{"formula": "reaction PtCl2(CO)2* → PtCl2(CO)* + CO* on Si-terminated PtSi(011) (axes b < a < c) precovered with 3.8 N(CH3)2 per nm²", "case": "simulation cell of 1.58 nm² in the surface plane", "xc": "r²SCAN+rVV10//rev-vdW-DF2", "remark": "the same calculation in rev-vdW-DF2 missed its lab check on clean surfaces' barriers; DFT didn't follow the whole path; it binds differently on the clean surface; the clean surface's value is doubtful", "ΔETS relative to the clean surface (gas-phase reference for both) [eV]": 1.14}
{"formula": "reaction Ni(CH2CHCH2)(Cp)* → Ni(CH2CHCH)(Cp)* + H* on Ni/Si-terminated NiSi(111) precovered with 5.2 Cl per nm²", "case": "simulation cell of 1.16 nm² in the surface plane", "xc": "optB88-vdW//rev-vdW-DF2", "remark": "the same calculation in rev-vdW-DF2 missed its lab check on clean surfaces' barriers; the layer rearranges into a higher form than its reference, and a lower one may exist; the search may have missed a lower arrangement of the layer; the barrier may be too low, as DFT didn't follow the whole path; it binds differently on the clean surface", "ΔETS relative to the clean surface (gas-phase reference for both) [eV]": 0.52}
{"formula": "(CH3)2NNH2* → N(CH3)2* + NH2* on Mo(110) precovered with 10.7 O atoms/nm²", "case": "simulation cell of 1.12 nm² in the surface plane", "xc": "optB88-vdW//rev-vdW-DF2", "remark": "the same calculation in rev-vdW-DF2 missed its lab check on clean surfaces' barriers; the layer has a lower arrangement that the search missed", "ΔETS relative to the clean surface (gas-phase reference for both) [eV]": 0.18}
{"formula": "reaction Ti(CH3)2Cp2* → Ti(CH2)(CH3)Cp2* + H* on Si-terminated C54-TiSi2(111) precovered with 17.6 Ti per nm²", "case": "simulation cell of 1.82 nm² in the surface plane", "xc": "r²SCAN+rVV10//rev-vdW-DF2", "remark": "the same calculation in rev-vdW-DF2 missed its lab check on clean surfaces' barriers; the program warned about an electronic state; it binds differently on the clean surface", "ΔETS relative to the clean surface (gas-phase reference for both) [eV]": -2.54}